titanium mononitride (TiN) [Fm-3m], N adatom on the (100) surface, unreconstructed, with the step along [010], on the vicinal (501) surface with terraces 10.5 Å wide, one N per 8.4 Å of step, with N at the step, bonded to 1 Ti of the step's foot and 1 Ti of the step's edge / RPBE on rescaled PBEsol geometries (remark: not checked against measurements; a single point with large forces left, so relaxing it would change the energy) / ΔE vs. lowest-energy terrace site -1.81 eV
ruthenium aluminide (RuAl) [Pm-3m], H adatom on the (110) surface, unreconstructed, with the step along [1-11], on the vicinal (5 4 -1) surface with terraces 10.9 Å wide, one H per 10.3 Å of step, with H at the step, bonded to 1 Ru of the step's foot and 1 Ru of the step's edge / RPBE on rescaled PBEsol geometries (remark: not checked against measurements) / ΔE vs. lowest-energy terrace site 0.13 eV
copper (Cu) [Fm-3m], I adatom on the (100) surface, unreconstructed, with the step along [011], on the vicinal (9 -1 1) surface with terraces 11.4 Å wide, one I per 7.6 Å of step, with I at the step, bonded to 2 Cu of the terrace, 1 Cu of the step's edge and 2 Cu of the step's foot / DFT-PBEsol (remark: not checked against measurements) / ΔE vs. lowest-energy terrace site 0.13 eV
nickel monoaluminide (NiAl) [Pm-3m], F adatom on the (110) surface, unreconstructed, with the step along [1-11], on the vicinal (5 4 -1) surface with terraces 10.5 Å wide, one F per 9.9 Å of step, with F in the terrace's middle, bonded to 1 Al of the terrace / DFT-PBEsol (remark: not checked against measurements) / ΔE vs. lowest-energy terrace site 0.10 eV
Ru [P63/mmc], adsorbed atomic S on the (0001) surface, unreconstructed, with the A step (close-packed, with a square microfacet), on the vicinal (01-19) surface with terraces 10.5 Å wide on average, between A and B steps in turn, one S per 8.1 Å of step, with S in the terrace's middle, in an fcc hollow, bonded to 3 Ru of the terrace / DFT-PBEsol (remark: not checked against measurements) / ΔE vs. lowest-energy terrace site 0.13 eV